Calculated properties

We ran DFT (r2SCAN) on KNb5O13 [Pbcm] and found that its net magnetization is 0.00 μB/atom.
When Ge2O3 [R-3] is calculated with r2SCAN+rVV10, the net magnetization is 0.00 μB/atom.
When wurtzite InAs is calculated with HSE06+D3, the net magnetization is 0.00 μB/atom.
We ran r2SCAN+rVV10 on Si8B2As4O25 [R3] and found that its net magnetization is 0.00 μB/atom.
We ran DFT (PBE) on ordered K0.5Li1.5O [I4/mmm] and found that its net magnetization is 0.00 μB/atom.
When ordered Ba0.5Sr0.5TiO3 [R3m] is calculated with r2SCAN+rVV10, the net magnetization is 0.00 μB/atom.
We ran r2SCAN+rVV10 on LiBH4 [Cc] and found that its net magnetization is 0.00 μB/atom.
When CaB5C [P4mm] is calculated with DFT (PBEsol), the net magnetization is 0.00 μB/atom.
When Tl3In3TeS2 [P31m] is calculated with DFT (r2SCAN), the net magnetization is 0.00 μB/atom.
When AsTeI [P21/m] is calculated with r2SCAN+D4, the net magnetization is 0.00 μB/atom.
When NiGeSe [P213] is calculated with r2SCAN+rVV10, the net magnetization is 0.00 μB/atom.
When YSn [Cmcm] is calculated with DFT (r2SCAN), the net magnetization is 0.00 μB/atom.
When Ti2CBr2 [P-3m1] is calculated with r2SCAN+rVV10, the net magnetization is 0.00 μB/atom.
We ran hybrid DFT (HSE06) on NaLuS2 [R-3m] and found that its net magnetization is 0.00 μB/atom.
When Zn2In2N3F [Pmc21] is calculated with r2SCAN+rVV10, the net magnetization is 0.00 μB/atom.
When SrZnSi [P63/mmc] is calculated with DFT (PBEsol), the net magnetization is 0.00 μB/atom.
We ran r2SCAN+rVV10 on Na3Cu4Se4 [P2/m] and found that its net magnetization is 0.00 μB/atom.
When Li2PtAg2 [R-3m] is calculated with DFT (r2SCAN), the net magnetization is 0.00 μB/atom.
We ran DFT (r2SCAN) on Tl2WO4 [C2/m] and found that its net magnetization is 0.00 μB/atom.
When AlGeTe3 [R-3] is calculated with r2SCAN+D4, the net magnetization is 0.00 μB/atom.
We ran r2SCAN+rVV10 on RbPdPS4 [I4/mcm] and found that its net magnetization is 0.00 μB/atom.
When BiGeAsO6 [P312] is calculated with hybrid DFT (HSE06), the net magnetization is 0.00 μB/atom.
When Hf5Ga3H [P63/mcm] is calculated with DFT (r2SCAN), the net magnetization is 0.00 μB/atom.
When CsNbB2O6 [Pmn21] is calculated with r2SCAN+rVV10, the net magnetization is 0.00 μB/atom.